DFT results

crystal & space group & functional & result \\
\hline
ZrWAl & Imma & r2SCAN & states at the Fermi level per eV per atom of its element (Zr 4d) 1.16; states at the Fermi level per eV per atom of its element (W 5d) 0.67; states at the Fermi level per eV per atom of its element (Al 3p) 0.17 \\
Ti$_2$Cu$_3$Al$_3$ & Pmmm, orthorhombic & r2SCAN & states at the Fermi level per eV per atom of its element (Ti 3d) 1.58; states at the Fermi level per eV per atom of its element (Cu 3d) 0.22; states at the Fermi level per eV per atom of its element (Al 3p) 0.27 \\
IrOF$_2$ & Pca2$_1$, orthorhombic & r²SCAN+rVV10 & states at the Fermi level per eV per atom of its element (Ir 5d) 0.84; states at the Fermi level per eV per atom of its element (O 2p) 0.31; states at the Fermi level per eV per atom of its element (F 2p) 0.14 \\
LiPa$_2$Pt$_3$ & C2/m, monoclinic & r2SCAN & states at the Fermi level per eV per atom of its element (Pa 6d) 0.61; states at the Fermi level per eV per atom of its element (Pa 5f) 1.62; states at the Fermi level per eV per atom of its element (Pt 5d) 0.089 \\
Ti$_6$AgSn & P$\bar{6}$m2, hexagonal & r2SCAN & states at the Fermi level per eV per atom of its element (Ti 3d) 0.69; states at the Fermi level per eV per atom of its element (Ag 4d) 0.066; states at the Fermi level per eV per atom of its element (Sn 5s) 0.004; states at the Fermi level per eV per atom of its element (Sn 5p) 0.085 \\
Nb$_2$RhPt & P4/mmm, tetragonal & r2SCAN & states at the Fermi level per eV per atom of its element (Nb 4d) 0.95; states at the Fermi level per eV per atom of its element (Rh 4d) 0.39; states at the Fermi level per eV per atom of its element (Pt 5d) 0.22 \\
Ca$_8$Rh$_3$Au$_2$ & Cmmm, orthorhombic & r2SCAN & states at the Fermi level per eV per atom of its element (Ca 3d) 0.23; states at the Fermi level per eV per atom of its element (Rh 4d) 0.19; states at the Fermi level per eV per atom of its element (Au 5d) 0.010 \\
Mg$_2$Zr$_4$Ti & Cmmm, orthorhombic & r2SCAN & states at the Fermi level per eV per atom of its element (Zr 4d) 0.85; states at the Fermi level per eV per atom of its element (Ti 3d) 1.08 \\
AgGa$_9$Al$_2$ & C2/m, monoclinic & r2SCAN & states at the Fermi level per eV per atom of its element (Ag 4d) 0.069; states at the Fermi level per eV per atom of its element (Ga 4s) 0.10; states at the Fermi level per eV per atom of its element (Ga 4p) 0.25; states at the Fermi level per eV per atom of its element (Al 3p) 0.23 \\
Nd$_2$ScSi$_2$ & P4/mbm, tetragonal & r2SCAN & states at the Fermi level per eV per atom of its element (Nd 5d) 0.68; states at the Fermi level per eV per atom of its element (Sc 3d) 1.05; states at the Fermi level per eV per atom of its element (Si 3p) 0.17 \\
La3Pt4In4 & Immm & r2SCAN & states at the Fermi level per eV per atom of its element (La 5d) 0.68; states at the Fermi level per eV per atom of its element (La 4f) 0.086; states at the Fermi level per eV per atom of its element (Pt 5d) 0.15; states at the Fermi level per eV per atom of its element (In 5s) 0.038; states at the Fermi level per eV per atom of its element (In 5p) 0.42 \\
ScZrPd & Cmcm & r2SCAN & states at the Fermi level per eV per atom of its element (Sc 3d) 0.58; states at the Fermi level per eV per atom of its element (Zr 4d) 1.11; states at the Fermi level per eV per atom of its element (Pd 4d) 0.14 \\
Ba$_8$Sb & I4/mmm, tetragonal & r2SCAN & states at the Fermi level per eV per atom of its element (Ba 5d) 0.70; states at the Fermi level per eV per atom of its element (Sb 5s) 0.015; states at the Fermi level per eV per atom of its element (Sb 5p) 0.085 \\
YHfCo$_4$ & F$\bar{4}$3m, cubic & r2SCAN & states at the Fermi level per eV per atom of its element (Y 4d) 0.42; states at the Fermi level per eV per atom of its element (Hf 5d) 0.57; states at the Fermi level per eV per atom of its element (Co 3d) 0.76 \\
V$_2$FeCo & P4/mmm, tetragonal & r2SCAN & states at the Fermi level per eV per atom of its element (V 3d) 1.07; states at the Fermi level per eV per atom of its element (Fe 3d) 0.65; states at the Fermi level per eV per atom of its element (Co 3d) 0.23 \\
VCo$_2$Zn & P4/mmm, tetragonal & r2SCAN & states at the Fermi level per eV per atom of its element (V 3d) 1.07; states at the Fermi level per eV per atom of its element (Co 3d) 0.50; states at the Fermi level per eV per atom of its element (Zn 3d) 0.012 \\
SmNi2Ge2 & #139 & r2SCAN & states at the Fermi level per eV per atom of its element (Sm 5d) 0.70; states at the Fermi level per eV per atom of its element (Ni 3d) 0.80; states at the Fermi level per eV per atom of its element (Ge 4s) 0.040; states at the Fermi level per eV per atom of its element (Ge 4p) 0.32 \\
Sc$_4$NiPt$_2$Zn & R$\bar{3}$m, rhombohedral & r2SCAN & states at the Fermi level per eV per atom of its element (Sc 3d) 0.63; states at the Fermi level per eV per atom of its element (Ni 3d) 0.83; states at the Fermi level per eV per atom of its element (Pt 5d) 0.24; states at the Fermi level per eV per atom of its element (Zn 3d) 0.010 \\
CaLaIr$_4$ & F$\bar{4}$3m, cubic & r2SCAN & states at the Fermi level per eV per atom of its element (Ca 3d) 0.12; states at the Fermi level per eV per atom of its element (La 5d) 0.29; states at the Fermi level per eV per atom of its element (La 4f) 0.066; states at the Fermi level per eV per atom of its element (Ir 5d) 1.41 \\
Ag8AuIn2 & C2/m & r2SCAN & states at the Fermi level per eV per atom of its element (Ag 4d) 0.043; states at the Fermi level per eV per atom of its element (Au 5d) 0.061; states at the Fermi level per eV per atom of its element (In 5s) 0.11; states at the Fermi level per eV per atom of its element (In 5p) 0.47 \\
RuPd$_3$Pt$_{12}$ & P4/mmm, tetragonal & r2SCAN & states at the Fermi level per eV per atom of its element (Ru 4d) 1.79; states at the Fermi level per eV per atom of its element (Pd 4d) 1.42; states at the Fermi level per eV per atom of its element (Pt 5d) 1.37 \\
LiBa$_3$Tc$_2$O$_9$ & P$\bar{3}$m1, trigonal & r2SCAN & states at the Fermi level per eV per atom of its element (Ba 5d) 0.049; states at the Fermi level per eV per atom of its element (Tc 4d) 0.90; states at the Fermi level per eV per atom of its element (O 2p) 0.14 \\
Sr$_2$PdIn$_8$ & P4/mmm, tetragonal & r2SCAN & states at the Fermi level per eV per atom of its element (Sr 4d) 0.43; states at the Fermi level per eV per atom of its element (Pd 4d) 0.16; states at the Fermi level per eV per atom of its element (In 5s) 0.078; states at the Fermi level per eV per atom of its element (In 5p) 0.32 \\
Y2IrB10 & Pbam & r2SCAN & states at the Fermi level per eV per atom of its element (Y 4d) 0.36; states at the Fermi level per eV per atom of its element (Ir 5d) 0.29; states at the Fermi level per eV per atom of its element (B 2p) 0.079 \\
YRuIrP$_2$ & I$\bar{4}$m2, tetragonal & r2SCAN & states at the Fermi level per eV per atom of its element (Y 4d) 0.39; states at the Fermi level per eV per atom of its element (Ru 4d) 0.47; states at the Fermi level per eV per atom of its element (Ir 5d) 0.29; states at the Fermi level per eV per atom of its element (P 3p) 0.14 \\
Ba$_2$Sr$_2$Cu$_3$CoO$_{12}$ & Pm, monoclinic & r2SCAN & states at the Fermi level per eV per atom of its element (Ba 5d) 0.028; states at the Fermi level per eV per atom of its element (Sr 4d) 0.026; states at the Fermi level per eV per atom of its element (Cu 3d) 0.44; states at the Fermi level per eV per atom of its element (Co 3d) 0.49; states at the Fermi level per eV per atom of its element (O 2p) 0.64 \\
MnCo3N & Pm-3m & r2SCAN & states at the Fermi level per eV per atom of its element (Mn 3d) 0.050; states at the Fermi level per eV per atom of its element (Co 3d) 0.29; states at the Fermi level per eV per atom of its element (N 2p) 0.10 \\
La2ThRe2N6 & #139 & r2SCAN & states at the Fermi level per eV per atom of its element (La 5d) 0.082; states at the Fermi level per eV per atom of its element (La 4f) 0.031; states at the Fermi level per eV per atom of its element (Th 6d) 0.075; states at the Fermi level per eV per atom of its element (Th 5f) 0.19; states at the Fermi level per eV per atom of its element (Re 5d) 0.68; states at the Fermi level per eV per atom of its element (N 2p) 0.11 \\
Sr$_2$LaNpP$_4$ & P2/m, monoclinic & r²SCAN+rVV10 & states at the Fermi level per eV per atom of its element (Sr 4d) 0.075; states at the Fermi level per eV per atom of its element (La 5d) 0.18; states at the Fermi level per eV per atom of its element (La 4f) 0.022; states at the Fermi level per eV per atom of its element (Np 6d) 0.065; states at the Fermi level per eV per atom of its element (Np 5f) 0.73; states at the Fermi level per eV per atom of its element (P 3p) 0.14 \\
Y2CuGa3 & P3m1 & r2SCAN & states at the Fermi level per eV per atom of its element (Y 4d) 0.34; states at the Fermi level per eV per atom of its element (Cu 3d) 0.061; states at the Fermi level per eV per atom of its element (Ga 4s) 0.011; states at the Fermi level per eV per atom of its element (Ga 4p) 0.11 \\
Sc$_2$Ni$_3$Rh & R$\bar{3}$m, rhombohedral & r2SCAN & states at the Fermi level per eV per atom of its element (Sc 3d) 0.50; states at the Fermi level per eV per atom of its element (Ni 3d) 0.95; states at the Fermi level per eV per atom of its element (Rh 4d) 0.74 \\
RbAgI3 & Cmc21 & r²SCAN+rVV10 & states at the Fermi level per eV per atom of its element (Ag 4d) 0.033; states at the Fermi level per eV per atom of its element (I 5p) 0.16 \\